Simulation summary

Crystal  Symmetry  Functional  Remark  Formation energy [eV/atom]
SrPtCuZn  R3m  DFT (LDA)  doubtful: it includes the strain energy of another functional's geometry  -0.4
AuNb6Ta  #38  PET-MAD-S 1.6 (machine-learned potential)  -  -0.1
Au7Ge  #225  PET-OMAD-S (machine-learned potential)  -  0.0
CGeSiSn  #25  DFT (LDA)  doubtful: it includes the strain energy of another functional's geometry  0.5